Calculated properties

Mg2PuN3 [Pnma] by r²SCAN => mh* along b 0.88 m_e, hole effective mass along the c axis 22 m_e, mh* along a 35 m_e
Sr2CdAs2 [Cmc2_1] by r2SCAN+rVV10 => K/μ 1.63, longitudinal speed of sound 4.00 km s⁻¹, S-wave velocity VS 2.33 km s⁻¹, average speed of sound 2.58 km s⁻¹, TD 252 K, κ_min 0.52 W m⁻¹ K⁻¹
Y8Ge3SbTe4 [R-3m] by r2SCAN+rVV10 => EF-referenced center of mass of the occupied Te 5p partial DOS -3.82 eV
Ca2Pd [P-62m] by r²SCAN => minimum calcium–palladium bond distance d_min 3.00 Å
RhPt14Sb [Cmmm] by r²SCAN => calculated bandgap energy 0.00 eV
CaRh6Sb4 [P-6m2] by r²SCAN => reflectivity for light of wavelength 450 nm 47 %, reflectivity for light of wavelength 550 nm 52 %, reflectivity for light of wavelength 633 nm 49 %, reflectivity for light of wavelength 650 nm 49 %
YCuOS [Pmmn] by r²SCAN => electron effective mass along b 0.23 m_e, electron effective mass along the c axis 0.37 m_e, electron effective mass along a 0.41 m_e
MgAu8In2 [Immm] by r²SCAN => second-order elastic constant C44 27.9 GPa, second-order elastic constant C55 23.5 GPa, second-order elastic constant C66 24.9 GPa